Computed values

DFT-HSE06 gives K2Hg2NiBr8 [C2/m, No. 12] a sizes of the largest moments within atomic spheres (Ni) of 1.66 μB.
DFT-HSE06 gives BiCo2O6 [P-31m, No. 162] a sizes of the largest moments within atomic spheres (Co) of 1.02 μB.
DFT-HSE06 gives NaAgInCl6 [P312, No. 149] a sizes of the largest moments within atomic spheres (Ag) of 0.43 μB.
DFT-HSE06 predicts that Cs6PaO6 [R-3, No. 148] has a sizes of the largest moments within atomic spheres (O) of 0.36 μB.
DFT-HSE06 predicts that BaAgBe2Cl8 [R-3, No. 148] has a sizes of the largest moments within atomic spheres (Ag) of 0.41 μB.
DFT-HSE06 predicts that La2PdO5 [I4/m, No. 87] has a sizes of the largest moments within atomic spheres (Pd) of 0.75 μB and a sizes of the largest moments within atomic spheres (O) of 0.34 μB.
DFT-HSE06 gives Cu2CrO4 [Fd-3m, No. 227] a sizes of the largest moments within atomic spheres (Cr) of 1.64 μB and a sizes of the largest moments within atomic spheres (Cu) of 0.77 μB.
DFT-HSE06 gives BiCr2TiO8 [Cmmm] a sizes of the largest moments within atomic spheres (Cr) of 2.34 μB and a sizes of the largest moments within atomic spheres (O) of 0.35 μB.